Computed values

HSE12 gives a (100) slab of molybdenum cobalt nickel silicide Mo₃CoNi₂Si₃ [Imm2] (5.5 Å film) a theoretical band gap of 0.00 eV.